Within PBE+D3(BJ), Pt3TeSe5 in R3 (remark: doubtful) is found to have a mean density of states in a window of roughly ±0.4 eV centred on EF of 0.279 states/eV per atom.